Calculated properties

[DFT-r2SCAN] Cu (Fm-3m): lattice constant a = 3.577 Å [experiment: a = 3.615 Å (fcc)]